HCOOH adsorbed on amorphous SiO2 with 4.1 Si-CH3 per nm², coverage 0.69 per nm², intact / r2SCAN+rVV10 (remark: one small patch, and a learned potential made the glass; at best metastable, as a reacted form is lower in r2SCAN+rVV10) / shortest hydrogen bond (O-H···O, from the adsorbate's H to the acceptor) 2.01 Å / largest change in C-O bond length on adsorption -0.011 Å / largest change in O-H bond length on adsorption 0.008 Å / largest change in C-H bond length on adsorption 0.002 Å